First-principles data

CaLa3Te4 [Pm-3m, #221] was studied in r2SCAN+rVV10, where its formation energy equals -1.84 eV/atom.